Computed values

Ca4PtAg in P4/mmm was studied in DFT (r2SCAN), where its distance between the nearest calcium and platinum atoms equals 3.04 angstrom and its distance between the nearest calcium and silver atoms equals 3.14 angstrom.